1. tmeda adsorbed on Ni/Si-terminated NiSi(111), tmeda: tetramethylethylenediamine: RPBE//rev-vdW-DF2 (remark: the same calculation in rev-vdW-DF2 missed its lab check) adsorption energy ΔE_ads (exothermic negative) 0.08 eV, energy of formation from CH4(g), NH3(g) and H2(g) 7.24 eV
2. 4H-carborundum [No. 186], F incorporated on the C sublattice complexed with P incorporated on the Si sublattice, 4H polytype, charge 0, C1 symmetry, atom: the defect's P, with 3 C as neighbours: r2SCAN largest wavenumber from the one-atom partial Hessian (rest of the lattice frozen) 472 cm⁻¹, Einstein wavenumber along the intermediate principal axis (all other atoms fixed) 423 cm⁻¹, lowest principal Einstein frequency of the atom with the rest of the lattice held fixed 362 cm⁻¹
3. sublimation 1/2 Zr2(NMe2)8(s) → ZrC8H24N4(g), molecular crystal, space group C2/c, 2 formula units per primitive cell, hypothetical packing copied from the Hf analogue: PBE0-D4//rev-vdW-DF2 (remark: the same calculation in rev-vdW-DF2 missed its lab check on differences between like compounds) static sublimation energy without vibrational contributions 79.9 kJ/mol, heat of sublimation at 298 K 73.8 kJ/mol
4. the aqueous cleavage of the Si-Si bond of SiF-Si at a corner of a ten-atom cage cut from silicon and capped with H, as on a (111) face (a cluster model of silicon) by F⁻, 3 further explicit waters, etchant at 1 mol/L, associative path: PBE0-D3(BJ)/SMD//B3LYP-D4 (remark: this method missed its lab check; rough, as its top isn't a saddle; B3LYP-D4 and ωB97M-V disagree, so the saddle may be misplaced) Gibbs free energy barrier at 25 °C (largest rise from the reactants or any preceding minimum) 86.9 kJ/mol, log10(k_Eyring/s⁻¹) per bond at 25 °C with 1 mol/L etchant -2.4
5. (101) surface of α-cristobalite SiO2 with 4.9 NH2 groups per nm², band of the rock of NH2 bonded to Hf and Si (2 modes per cell) at the reacting site after the step N-H* + Hf(NEtMe)4 → N-Hf(NEtMe)3* + HNEtMe, 1.6 nm² cell: r2SCAN+rVV10 (remark: such values missed their lab check in r2SCAN+rVV10; one of several forms of this termination; the product may have lower forms; less sure, as it couples to atoms that were held) intensity-weighted band centre (harmonic) 516 cm⁻¹, harmonic freq. (deuterated, H → D) 446 cm⁻¹
6. clean α-Al2O3(0001) surface, Al atom (bonded to 2 C and Cl, and to 3 O of the surface) of intact adsorbed AlMe2Cl, coverage 0.73 per nm²: PBEsol ΔSCF on r2SCAN+rVV10 geometries (remark: its lab check passed, but had no case like this) Al 2p3/2 CLS relative to the substrate component 1.33 eV
7. diamond cubic Si [Fd-3m], Al on Si's site next to B on Si's site, charge -1, spin 1/2, about C3v symmetry, nucleus: Al with 1 B at 2.28 Å and 3 Si at 2.46 Å, part of the defect, 2.28 Å from the atom with the most spin: HSE06 (remark: probably depends on the cell's size) e²qQ/h of ²⁷Al 4.17 MHz, ηQ 0.00, Voronoi spin population of the atom 0.103 electrons, site-projected net spin of s character (PAW sphere) 0.003 electrons, integrated p spin density inside the atomic PAW sphere 0.043 electrons, integrated d spin density inside the atomic PAW sphere 0.004 electrons
8. M-phase (P21/c) Hf0.5Zr0.5O2 (111) film with 3 layers of metal ions and vacuum on both sides, Hf and Zr in alternate planes, in-plane lattice relaxed, with areas as cut, bare: r2SCAN+rVV10 (remark: not checked against measurements) ⟨d_bond⟩ in cation layer 1 from the surface (both faces averaged) 2.093 Å, ⟨d_bond⟩ in cation layer 2 from the surface (both faces averaged) 2.111 Å
9. scandium mononitride [No. 225], (111) coherent twin boundary with an anion twin plane, repeated every 28 Å: TASK on r2SCAN geometries (remark: not checked against measurements) theoretical band gap of the unfaulted crystal 0.745 eV
10. p(2×1)-O/Mo(110) (0.5 ML, threefold hollow), surface O atom (bonded to 3 Mo; level with the surface's top heavy atom; one of 8 alike): r2SCAN ΔSCF on r2SCAN+rVV10 geometries O 1s XPS peak position on a Fermi-referenced binding-energy scale calibrated with one measured line 530.12 eV
11. a bilayer of H-WSTe (Te-W-S from the bottom) on WSe2 midway between AbA BaB and AbA CbC stacking, sites lettered from the bottom, anions in capitals, strained to a common lattice: r2SCAN+rVV10 (remark: not checked against measurements) energy relative to AbA BaB stacking 29.28 meV per unit cell, interlayer distance between facing atomic planes 3.617 Å, change in electrostatic potential from the bottom vacuum to the top vacuum -1378.1 mV
12. rutile-structured TiO2 with Ti-site co-substitution of 1 Al and 1 P per 16-f.u. supercell, lowest arrangement found, stress-free, space group P1, the ideal rutile cell's axes a ≤ b, single domain at 0 K and fixed strain: r2SCAN+rVV10 with PBEsol's Born charges and ε∞ (remark: this method missed its lab check; the rutile cell can't hold a distortion that may lower it; the cell is polar, so this may be a frozen ferroelectric's response; undoped rutile TiO2 comes out much too soft) average static dielectric constant 132, total (electronic + ionic) dielectric constant along a 120, εb(0) 115, εc(0) 161
13. N on O's site in amorphous InGaZnO4 of low density (4.75 g/cm³), at an O site originally bonded to Ga at 1.83 Å, Zn at 2.00 Å, In at 2.06 Å, Fermi level at the conduction band minimum, against ½N2 and ½O2: HISS (remark: a learned potential made the glass; not checked against measurements, and a related check on crystals missed; one site in one model) defect formation energy, q = +1 6.38 eV, defect formation energy, q = -1 3.81 eV
14. amorphous HfO2 with 6.7 OH per nm², inhibitor layer of isopropanol (bound by iPrOH + OH* → C3H7O* + H2O), 1.19 nm² cell: ωB97M-V//r2SCAN+rVV10 (remark: r2SCAN+rVV10 missed its lab check on layers' densities and losses; one patch of a glass that a learned potential made) differential reaction energy per molecule between coverages of 0 and 0.8 nm⁻² -0.23 eV, differential reaction energy per molecule between coverages of 0.8 and 1.7 nm⁻² -0.28 eV, differential reaction energy per molecule between coverages of 1.7 and 2.5 nm⁻² -0.25 eV, differential reaction energy per molecule between coverages of 2.5 and 3.3 nm⁻² 0.01 eV, differential reaction energy per molecule between coverages of 3.3 and 4.2 nm⁻² -0.15 eV
15. single adsorbed Ru atom on Ru(0001) surface-alloyed with Ga to 25% of the top layer: r2SCAN+rVV10 (remark: this method missed its lab check on metal adatoms; functionals disagree on its spin; the slab's magnetism may be an artefact; the added element's arrangement is assumed) ΔE_ads from the free atom (negative = exothermic) -4.893 eV
16. hydrogen at the Σ7 (321)[-111] symmetric tilt grain boundary in fcc copper, one solute atom per 0.96 nm²: r2SCAN (remark: only its sign was checked against measurements) Rice-Wang embrittlement energy per solute atom, signed negative for embrittlers and positive for cohesion enhancers, solute at its lowest-energy site on either fracture surface -0.59 eV, change in ideal work of separation per area, solute in its most stable free-surface site on either side -0.10 J/m^2